Calculated properties

Compound, Symmetry, System, Method, Theoretical maximum gap around the Fermi energy [eV], Theoretical energy gap between occupied and unoccupied states [eV], experiment
wurtzite zinc monosulfide, P6₃mc, "B substituting for Zn, site fraction 1/18", LDA, 2.205, 0.000, "undoped ZnS (2H, P63mc): band gap 3.91 eV (2 K, gap at Gamma)"
LiHAlPO5, "P-1, triclinic", "Si_Al center (site 1 of 2), 1-in-4 replacement", TASK, 5.759, 1.415, -